Computed values

Q: What does MACE-MPA-0 (machine-learned potential) give for Co3Ag2Cu2 [I4mm]?
A: The elastic stiffness constant C44 is 72.06 GPa, the polycrystalline Poisson's ratio ν (Hill average) is 0.324, the longitudinal wave speed cL in a polycrystal is 4.525 km s⁻¹, the transverse elastic wave velocity in the polycrystal is 2.310 km s⁻¹ and the Debye temperature (elastic) is 324.5 K.

Q: What does MACE-MPA-0 (machine-learned potential) give for Ca2LaNi [P4mm]?
A: The elastic stiffness constant C44 is 9.52 GPa, the polycrystalline Poisson's ratio ν (Hill average) is 0.289, the longitudinal wave speed cL in a polycrystal is 3.376 km s⁻¹, the transverse elastic wave velocity in the polycrystal is 1.838 km s⁻¹ and the Debye temperature (elastic) is 193.3 K.

Task: estimate the PET-OMAD-S (machine-learned potential) result for Sc4ZrRu5 [P4/mmm].
Answer: elastic stiffness constant C44 42.47 GPa, polycrystalline Poisson's ratio ν (Hill average) 0.332, longitudinal wave speed cL in a polycrystal 5.256 km s⁻¹, transverse elastic wave velocity in the polycrystal 2.638 km s⁻¹ and Debye temperature (elastic) 349.3 K

Task: estimate the PET-OMAD-S (machine-learned potential) result for YScCTe [P63mc].
Answer: elastic stiffness constant C44 72.38 GPa, polycrystalline Poisson's ratio ν (Hill average) 0.244, longitudinal wave speed cL in a polycrystal 5.477 km s⁻¹, transverse elastic wave velocity in the polycrystal 3.188 km s⁻¹ and Debye temperature (elastic) 390.6 K

Q: What does PET-OMat-S (machine-learned potential) give for BaY2Ag3 [P4/mmm]?
A: The elastic stiffness constant C44 is 17.54 GPa, the polycrystalline Poisson's ratio ν (Hill average) is 0.312, the longitudinal wave speed cL in a polycrystal is 3.294 km s⁻¹, the transverse elastic wave velocity in the polycrystal is 1.722 km s⁻¹ and the Debye temperature (elastic) is 190.7 K.

Q: What does MACE-MPA-0 (machine-learned potential) give for NdAlGe2 [P-3m1]?
A: The elastic stiffness constant C44 is 31.44 GPa, the Γ-point frequency of the computational cell's topmost phonon branch is 262.4 cm-1, the polycrystalline Poisson's ratio ν (Hill average) is 0.360, the longitudinal wave speed cL in a polycrystal is 4.093 km s⁻¹, the transverse elastic wave velocity in the polycrystal is 1.913 km s⁻¹ and the Debye temperature (elastic) is 227.2 K.

Q: What does PET-OMat-S (machine-learned potential) give for CrPd3Cu3 [P63/m] (remark: not the ground state)?
A: The elastic stiffness constant C44 is 29.21 GPa, the polycrystalline Poisson's ratio ν (Hill average) is 0.379, the longitudinal wave speed cL in a polycrystal is 4.451 km s⁻¹, the transverse elastic wave velocity in the polycrystal is 1.965 km s⁻¹ and the Debye temperature (elastic) is 275.1 K.

Task: estimate the PET-MAD-S 1.6 (machine-learned potential) result for In4GaAs2Sb3 [I-4m2].
Answer: elastic stiffness constant C44 32.09 GPa, polycrystalline Poisson's ratio ν (Hill average) 0.284, calculated Vickers hardness (empirical relation) 3.677 GPa, longitudinal wave speed cL in a polycrystal 3.801 km s⁻¹, transverse elastic wave velocity in the polycrystal 2.086 km s⁻¹ and Debye temperature (elastic) 220.4 K

Task: estimate the PET-MAD-S 1.6 (machine-learned potential) result for Y3ScC2Se2 [P3m1].
Answer: elastic stiffness constant C44 74.04 GPa, polycrystalline Poisson's ratio ν (Hill average) 0.199, longitudinal wave speed cL in a polycrystal 6.030 km s⁻¹, transverse elastic wave velocity in the polycrystal 3.696 km s⁻¹ and Debye temperature (elastic) 452.8 K

Task: estimate the DFT (r2SCAN) result for Ir5Rh4Co [P4/mmm] (remark: doubtful).
Answer: elastic stiffness constant C44 227.8 GPa, polycrystalline Poisson's ratio ν (Hill average) 0.250, longitudinal wave speed cL in a polycrystal 5.719 km s⁻¹, transverse elastic wave velocity in the polycrystal 3.302 km s⁻¹ and Debye temperature (elastic) 456.2 K

Q: What does PET-OMat-S (machine-learned potential) give for HfZr2NbN4 [P4/mmm]?
A: The elastic stiffness constant C44 is 86.81 GPa, the polycrystalline Poisson's ratio ν (Hill average) is 0.286, the longitudinal wave speed cL in a polycrystal is 6.833 km s⁻¹, the transverse elastic wave velocity in the polycrystal is 3.744 km s⁻¹ and the Debye temperature (elastic) is 546.3 K.

Task: estimate the DFT-PBEsol result for CsFeGaF6 [P312].
Answer: elastic stiffness constant C44 10.78 GPa, highest spin magnetic moment among all atomic sites 3.529 Bohr magnetons, polycrystalline Poisson's ratio ν (Hill average) 0.368, longitudinal wave speed cL in a polycrystal 3.571 km s⁻¹, transverse elastic wave velocity in the polycrystal 1.631 km s⁻¹ and Debye temperature (elastic) 209.4 K

Task: estimate the MACE-MPA-0 (machine-learned potential) result for TiBi2 [I4/mcm].
Answer: elastic stiffness constant C44 24.70 GPa, polycrystalline Poisson's ratio ν (Hill average) 0.278, longitudinal wave speed cL in a polycrystal 3.244 km s⁻¹, transverse elastic wave velocity in the polycrystal 1.798 km s⁻¹ and Debye temperature (elastic) 205.3 K

Task: estimate the SevenNet-l3i5 (machine-learned potential) result for Ba2AuO2Br [R-3m].
Answer: elastic stiffness constant C44 7.39 GPa, polycrystalline Poisson's ratio ν (Hill average) 0.368, longitudinal wave speed cL in a polycrystal 3.049 km s⁻¹, transverse elastic wave velocity in the polycrystal 1.392 km s⁻¹ and Debye temperature (elastic) 153.9 K

Q: What does PET-OMat-S (machine-learned potential) give for La3Pt2NiSn3 [P-62m]?
A: The elastic stiffness constant C44 is 44.34 GPa, the polycrystalline Poisson's ratio ν (Hill average) is 0.311, the longitudinal wave speed cL in a polycrystal is 3.796 km s⁻¹, the transverse elastic wave velocity in the polycrystal is 1.988 km s⁻¹ and the Debye temperature (elastic) is 230.8 K.

Q: What does PET-OMAD-S (machine-learned potential) give for BaAu2GaAl [I-4m2]?
A: The elastic stiffness constant C44 is 31.73 GPa, the polycrystalline Poisson's ratio ν (Hill average) is 0.363, the longitudinal wave speed cL in a polycrystal is 3.185 km s⁻¹, the transverse elastic wave velocity in the polycrystal is 1.477 km s⁻¹ and the Debye temperature (elastic) is 175.8 K.

Task: estimate the SevenNet-0 (machine-learned potential) result for Gd3Ag3Si2Ge [P-62m].
Answer: elastic stiffness constant C44 36.56 GPa, Γ-point frequency of the computational cell's topmost phonon branch 243.6 cm-1, ΔE_mix vs. P-62m GdAgSi and P-62m GdAgGe 4.891 meV atom⁻¹, polycrystalline Poisson's ratio ν (Hill average) 0.332, longitudinal wave speed cL in a polycrystal 3.887 km s⁻¹ and transverse elastic wave velocity in the polycrystal 1.951 km s⁻¹

Task: estimate the MACE-MPA-0 (machine-learned potential) result for TaNi [P4/nmm].
Answer: elastic stiffness constant C44 87.08 GPa, polycrystalline Poisson's ratio ν (Hill average) 0.322, longitudinal wave speed cL in a polycrystal 4.288 km s⁻¹, transverse elastic wave velocity in the polycrystal 2.198 km s⁻¹ and Debye temperature (elastic) 300.5 K

Q: What does PET-MAD-S 1.6 (machine-learned potential) give for Rh2Pd [I4/mmm]?
A: The elastic stiffness constant C44 is 138.9 GPa, the polycrystalline Poisson's ratio ν (Hill average) is 0.292, the longitudinal wave speed cL in a polycrystal is 5.499 km s⁻¹, the transverse elastic wave velocity in the polycrystal is 2.982 km s⁻¹ and the Debye temperature (elastic) is 409.4 K.

Task: estimate the DFT (r2SCAN) result for CdBe3Te4 [I-42m].
Answer: elastic stiffness constant C44 38.34 GPa, polycrystalline Poisson's ratio ν (Hill average) 0.260, longitudinal wave speed cL in a polycrystal 4.242 km s⁻¹, transverse elastic wave velocity in the polycrystal 2.416 km s⁻¹ and Debye temperature (elastic) 271.8 K

Task: estimate the MACE-MPA-0 (machine-learned potential) result for CaScSe2 [P4/mmm].
Answer: elastic stiffness constant C44 28.81 GPa, polycrystalline Poisson's ratio ν (Hill average) 0.235, longitudinal wave speed cL in a polycrystal 5.031 km s⁻¹, transverse elastic wave velocity in the polycrystal 2.961 km s⁻¹ and Debye temperature (elastic) 342.4 K

Q: What does PET-OMat-S (machine-learned potential) give for FeCo2Pt [P4/mmm]?
A: The elastic stiffness constant C44 is 131.5 GPa and the polycrystalline Poisson's ratio ν (Hill average) is 0.236.

Q: What does SevenNet-l3i5 (machine-learned potential) give for CsKO8Br2 [R-3m]?
A: The elastic stiffness constant C44 is 2.79 GPa, the Γ-point frequency of the computational cell's topmost phonon branch is 850.5 cm-1, the polycrystalline Poisson's ratio ν (Hill average) is 0.376, the longitudinal wave speed cL in a polycrystal is 2.331 km s⁻¹, the transverse elastic wave velocity in the polycrystal is 1.040 km s⁻¹ and the Debye temperature (elastic) is 128.1 K.

Task: estimate the PET-OMAD-S (machine-learned potential) result for Mg3PtAl3Ge2 [P-62m].
Answer: elastic stiffness constant C44 46.61 GPa, polycrystalline Poisson's ratio ν (Hill average) 0.278, longitudinal wave speed cL in a polycrystal 5.151 km s⁻¹, transverse elastic wave velocity in the polycrystal 2.858 km s⁻¹ and Debye temperature (elastic) 365.5 K